DFT results

LiBaHTe (P3m1) (compare: mixture) was studied in RPBE, where its E$_{g}$ (RPBE) equals 2.56 eV.
Within RPBE, ZrPtGe (Pnma) (compare: structure) is found to have an E$_{g}$ (RPBE) of 0.00 eV.